Computed values

Task: estimate the r2SCAN result for Ag2ZnSiTe4 (I-42m).
Answer: magnetic moment per atom 0.00 μ_B/atom

Q: What does r2SCAN give for pyrochlore gadolinium titanate?
A: The magnetic moment per atom is 0.00 μ_B/atom.

Q: What does r2SCAN give for GaScO3 (#185)?
A: The magnetic moment per atom is 0.00 μ_B/atom.

Q: What does r2SCAN give for GaCa2SbN4 (#31)?
A: The magnetic moment per atom is 0.00 μ_B/atom.

Task: estimate the r2SCAN result for Cu4ZrSc5 (#99) (remark: the magnetic order is undecided).
Answer: magnetic moment per atom 0.08 μ_B/atom

Q: What does r2SCAN+rVV10 give for AgZn2InSe4 (I-42m)?
A: The magnetic moment per atom is 0.00 μ_B/atom.

Task: estimate the r2SCAN result for ZnIr4Sc3 (#123).
Answer: magnetic moment per atom 0.00 μ_B/atom

Q: What does r2SCAN give for A-site-ordered perovskite Mn4Cu3BiO12?
A: The magnetic moment per atom is 0.50 μ_B/atom.